Formula	Symmetry	System	Functional	Remark	Result
ZrTaC2	R-3m	-	DFT (PBE)	-	density of states within about 0.2 eV of the Fermi energy 0.279 states/eV per atom; mean Fermi velocity ⟨v_F⟩ 7.404 10⁵ m/s
TaNiSi2	Pmn21	(100) surface, 4.1 Å film	DFT (PBEsol)	-	density of states within about 0.2 eV of the Fermi energy 0.562 states/eV per atom
NbS2	P42/mnm	(100) surface, 9.0 Å film	DFT (PBEsol)	-	density of states within about 0.2 eV of the Fermi energy 0.886 states/eV per atom
(010) CoV2Se4 surface	C2/m	8.3 Å thick film	DFT-LDA	doubtful: a missing or small moment may come from starting with too little spin, or none	density of states within about 0.2 eV of the Fermi energy 0.891 states/eV per atom